DFT results

pristine Co(0001), surface Co atom (bonded to 9 Co, and to Cl of the adsorbate; 0.1 Å above the adsorbate-free surface's top heavy atom; one of 6 alike) beside intact adsorbed TiCl4, θ = 1.19 nm⁻²; r2SCAN on r2SCAN+rVV10 geometries; ground-state partial charge on Co from Bader analysis: 0.12 e; Bader charge on Co in the core-hole state, including the charge of the hole: -0.01 e; ground-state local spin moment of Co: 1.84 μB; local spin magnetic moment on Co in the core-hole state: 0.49 μB; range of initial-state Co 2p3/2 core-level shifts among like atoms (max − min): 0.07 eV
amorphous In-Ga oxide (In:Ga = 3:1), In atom (bonded to 6 O; to 5 O without the defect; 3.59 Å from the defect) at an O vacancy holding one H (charge +1; as H on metal; the missing O was bonded to 4 In; nearest metals In at 1.9 Å, In at 2.3 Å, In at 2.6 Å, In at 2.8 Å and In at 3.3 Å); LAK on r2SCAN geometries (remark: such values missed their lab check, which had only other elements; a learned potential made the glass); C_Q (e²qQ/h) of ¹¹⁵In: 234 MHz